DFT results

DFT-LDA run on silver tin titanium sulfide Ag2SnTiS4 (Pmn2_1), (010) surface plane, film 13.1 angstroms in thickness finished: calculated band gap = 0.91 eV
r²SCAN run on HgInAsSe (R3m), Cd incorporated on the In sublattice, 1 in every 7 substituted finished: lattice parameter along the a axis = 4.323 Å, lattice parameter c = 21.45 Å, average distance from the impurity site to the 4 nearest atoms = 2.632 Å, ΔV/V (per-atom volumes) = -0.234 %
DFT-LDA run on Cs2Ga2As2O, film, in (110) orientation,, ~8 Å thick, indexed on the ordered crystal's axes, outermost Cs replaced by Rb finished: ionization potential = 3.49 eV
r2SCAN+SOC run on calcium platinum boride CaPt3B (P-31m), neutral Ca-site vacancy (14-fold site), 30 atoms per supercell, pure elements as reference (remark: doubtful: it includes the strain energy of another functional's geometry) finished: ΔE_f = 1.41 eV